Computed values

With PET-OMat-S (machine-learned potential), we obtain for the TiGeSi(0 1 0) surface (Fdd2, no. 43) (film thickness 6.5 Å) an E_surf of 1.53 J/m^2.
Calculations on the fluorite-type CoSi2(1 1 0) surface (Fm-3m, no. 225) (film thickness 5.6 Å) with PBEsol yield an E_surf of 1.96 J/m^2.
With PW91, we obtain for the IrPtSi2(0 1 0) surface (P21/m, no. 11) (film thickness 5.4 Å) (remark: doubtful: it includes the strain energy of another functional's geometry) an E_surf of 1.78 J/m^2.
With PBEsol, we obtain for the Zr2CS MAX phase(11-20) surface (film thickness 6.8 Å) an E_surf of 2.48 J/m^2.
With EAM (force field), we obtain for the FeCo2Pt3(1 1 0) surface (P4/mmm, no. 123) (film thickness 7.5 Å) an E_surf of 2.60 J/m^2.
With PBE, we obtain for the CrSi2-type TaGe2(0001) surface (film thickness 6.8 Å) an E_surf of 1.78 J/m^2.
With PBEsol, we obtain for the CdHgSTe(11-20) surface (P3m1, no. 156) (film thickness 4.4 Å) an E_surf of 0.14 J/m^2.
Calculations on the GaVS4(1 1 0) surface (Cmcm, no. 63) (film thickness 5.6 Å) with PBEsol yield an E_surf of 0.79 J/m^2.
With revPBE+D3(BJ), we obtain for the wurtzite GaN(10-10) surface (P63mc, no. 186) (film thickness 5.6 Å) (remark: doubtful: it includes the strain energy of another functional's geometry) an E_surf of 2.12 J/m^2.
With MACE-MPA-0 (machine-learned potential), we obtain for the Cd5S3Se2(11-20) surface (R3m, no. 160) (film thickness 6.4 Å) an E_surf of 0.32 J/m^2.
Calculations on the Ti2Ga(10-10) surface (P63/mmc, no. 194) (film thickness 15.5 Å) with PBEsol yield an E_surf of 2.34 J/m^2.
With PET-OMat-S (machine-learned potential), we obtain for the β-LiPb(1 1 0) surface (Pm-3m, no. 221) (film thickness 7.4 Å) an E_surf of 0.45 J/m^2.